Calculated properties

LAK predicts that H on O's site in a stack of orthorhombic Hf0.5Zr0.5O2 between W(001) electrodes with 6.0 more O per nm² (1.2 Å from the electrode's outer plane at interface 1, at a site bonded to 1 W + 2 Zr, 7.5×10¹³ per cm²) (remark: one site in one model; the defect moves or rebonds away from this site; includes another atom's leaving its site; includes a wider rearrangement of the stack; far spins add noise; not checked against measurements) has a defect formation energy at the electrode Fermi level, referenced to H2 and O2 molecules of 3.60 eV. r²SCAN-D4//ωB97X-D3(BJ) predicts that gaseous N2F2 (name: difluorodiazene) (remark: not checked against measurements) has an adiabatic electron affinity (anion is a weakly bound complex of fragments) of 3.57 eV and a vertical detachment energy of the anion (weakly bound fragments) of 5.01 eV. B2GP-PLYP-D3(BJ)//ωB97X-D3(BJ) predicts that the gas-phase dissociative ionization e⁻ + SnH(vinyl) → Sn(vinyl)⁺ + H + 2 e⁻ (remark: not checked against measurements) has a thermochemical threshold at 0 K of 9.20 eV. ωB97M-V without VV10//ωB97X-D3(BJ) predicts that gaseous YCl2(NEtMe) (name: dichloro(ethylmethylamido)yttrium) has a dipole moment of 3.47 D.